{"compound": "K2NiF4-type Ca2GeO4", "space_group": "I4/mmm", "system": "+0.75% biaxial strain in the (001) plane", "method": "B1WC", "calculated E_g^dir [eV]": 5.277}
{"compound": "SnTlSbBr₆", "space_group": "P312, #149", "method": "HSE12s", "calculated E_g^dir [eV]": 2.721, "hole effective mass (harmonic mean over directions) [m0]": 0.621}
{"compound": "Bi₅SbS₄Te₅", "space_group": "P3m1, #156", "method": "M06-2X", "calculated E_g^dir [eV]": 2.950}
{"compound": "Cd4GeSiO8", "space_group": "P2/m", "system": "+2.4% biaxial strain in the (010) plane", "method": "GW (G0W0@PBE)", "calculated E_g^dir [eV]": 1.343}
{"compound": "4H-SiC", "system": "+2.4% shear strain between [1-100] and [0001]", "method": "DD-r²SCANH", "calculated E_g^dir [eV]": 4.654, "measured": "unstrained SiC (3C, F-43m): smallest direct gap = 6.0 eV (298 K)"}
{"compound": "HgAg₂SiS₂Se₂", "space_group": "C2, #5", "method": "WC", "calculated E_g^dir [eV]": 0.444}
{"compound": "CdLi₂Te₂", "space_group": "P2₁/m, #11", "system": "at 0.5 GPa", "method": "GW (G0W0@HSE06)", "calculated E_g^dir [eV]": 1.794}
{"compound": "chalcopyrite MgSiP2", "space_group": "I-42d", "method": "B1WC", "calculated E_g^dir [eV]": 2.047, "measured": "band gap = 2.03 eV (chalcopyrite)"}